Calculated properties

Crystal; Space group; System; Functional; Remark; Result
sapphire (Al2O3); -; C-Ge pair (C_{Al}–Ge_{Al}), charge +1, spin 1/2, about C3 symmetry, nucleus: Al with 6 O at 1.79 to 2.16 Å, 3.14 Å from the atom with the most spin, mean of 3 alike; r2SCAN on HSE06 geometries; -; "²⁷Al C_Q 6.55 MHz; site spin magnetisation (Voronoi-cell integration) 0.007 electrons"
HfZrO4; Pc; Al-vacancy pair (Al_{Zr}–V_{O}), polar orthorhombic phase, alternating Hf/Zr (001) layers, charge state 0, S = 1/2, O site coordinated by 2 Hf and 2 Zr (average distance 2.19 Å), approximately C1 symmetry; r2SCAN on HSE06 geometries; -; "total spin-up minus spin-down population of the Al atoms 0.00 electrons; total spin-up minus spin-down population of the Hf atoms 0.32 electrons; total spin-up minus spin-down population of the O atoms 0.31 electrons; total spin-up minus spin-down population of the Zr atoms 0.37 electrons"
reduced-density amorphous InGaZnO4 (ρ = 4.75 g cm⁻³); -; "In atom (bonded to 5 O; to 6 O without the defect; 1.98 Å from the defect) at an O vacancy (charge +2; the missing O was bonded to 3 In and 1 Ga; nearest metals In at 2.0 Å, In at 2.2 Å, Ga at 2.4 Å, In at 2.8 Å and Zn at 3.6 Å)"; HSE06 on r2SCAN geometries; "such values missed their lab check, which had only other elements; a learned potential made the glass; includes a lasting rearrangement of the glass"; ¹¹⁵In C_Q 391 MHz
calcium- and silicon-codoped wurtzite GaN, with 16.7% and 16.7% of cation sites occupied, respectively; -; (0001) film, ε_xx = ε_yy = 0%, single SQS cell (Ga32Ca8Si8N48); DFT-PBEsol; the same calculation in r2SCAN+rVV10 missed its lab check; "optical dielectric constant normal to the c-axis 5.82; extraordinary component of the high-frequency dielectric tensor, E ∥ c 5.93"
WSi2; I4/mmm; hydrogen trapped by the silicon vacancy, H coordination: 1 W + 4 Si; DFT-r2SCAN; -; "ħω_min of the three H normal modes (frozen host) 45 meV; second-lowest of the three local vibrational mode energies of H (host atoms fixed) 45 meV; energy of the highest of the three local vibrational modes of H in a frozen host lattice 221 meV"
bare β-Si3N4 (0001) surface; -; "surface N atom (bonded to 2 Si, and to Al of the adsorbate; 0.4 Å below the adsorbate-free surface's top heavy atom; one of 3 alike) beside reacted AlMe2(OiPr) (split into Al (on N), 2 × CH3 (on Si) and C3H7O (on Si)), adsorption density 0.67 nm⁻²"; r2SCAN+rVV10; "the surface is metastable, as it has a lower form; other products may be lower"; "shortest N-Si bond distance 1.71 Å; N-Si bond length (max) 1.72 Å; N(surface)-Al(adsorbate) bond distance 1.88 Å"
InP; F-43m; Cd_In at the In core of the 30° Shockley partial dislocation, Burgers vector 1/6⟨112⟩, line along ⟨110⟩, glide plane (111), core structure: glide set, with its core atoms paired along the line, one defect per 16.7 Å of line; dielectric-dependent r2SCAN hybrid on r2SCAN geometries; "the same calculation in r2SCAN missed its lab check in Si; includes the potential of a charged line, which depends on the cell"; E_b to the dislocation, attraction positive, E_F − E_VBM = 65% of E_g, q = +1 at the core and -1 in the bulk 0.59 eV
bixbyite In2O3; -; N-Zn pair (N_{O}–Zn_{In}), charge +1, spin 1/2, on the In site with 6 O at a mean 2.19 Å, about C1 symmetry, nucleus: O with 4 In at 2.14 to 2.24 Å, 2.73 Å from the atom with the most spin; r2SCAN on HSE06 geometries; -; "quadrupolar coupling constant χ of oxygen-17 1.66 MHz; site spin magnetisation (Voronoi-cell integration) 0.036 electrons"
amorphous In-Zn oxide (In:Zn = 1:5); -; "Zn atom (bonded to 4 O; 2.36 Å from the defect) at interstitial H (charge +1; as a hydroxyl; nearest metals Zn at 2.2 Å, Zn at 2.4 Å, Zn at 2.5 Å, Zn at 2.6 Å and Zn at 3.0 Å)"; HSE06 on r2SCAN geometries; "such values missed their lab check; a learned potential made the glass; includes a lasting rearrangement of the glass"; ⁶⁷Zn quadrupole coupling constant (C_Q) 21.4 MHz
hydroxylated m-HfO2(-111) with terminal and bridging OH coverages of 2.3 and 2.3 nm⁻²; -; "surface Hf atom (bonded to 6 O, and to O of the adsorbate; 1.9 Å below the adsorbate-free surface's top heavy atom; one of 4 alike) beside intact adsorbed Cr(CO)6, adsorption density 0.76 nm⁻²"; HSE06 ΔSCF on r2SCAN+rVV10 geometries; "its lab check passed, but had no case like this; its calibration, in a metal, may not carry over; a bond of the surface opens; less sure, as electrons probably drifted into a level that the hole pulls down; less sure for a transition metal in a compound"; E_B(Hf 4f7/2) (adsorbate-free surface E_vac = 0, calibrated to one experimental line) 21.41 eV
NbSi2; P6222; Mn at the Nb position (Mn_{Nb}); PBEsol on r2SCAN geometries; -; atomic magnetic moment of manganese 0.85 μ_B
ZnO; -; P at the O position (P_{O}), spin magnetic moments of 0 and 1 μB in charge states +3 and +2, respectively, metastable in charge state +3; DFT-HSE06; "the same atoms are lower as another defect; a lower electronic state was found; it has rearranged away from the named sites; one charge is never the lowest (negative U); from an extrapolated curve; such values missed their lab check"; lattice relaxation energy in charge state +2, starting from the relaxed structure of charge state +3 1.72 eV